Simulation summary

Task: estimate the RPBE//rev-vdW-DF2 result for the reaction cyclo[CCCHCHCH]* → CHCHCCCH* on Co/Si-terminated CoSi(100) (remark: not checked against measurements).
Answer: ΔE_rxn (species adsorbed separately) 0.04 eV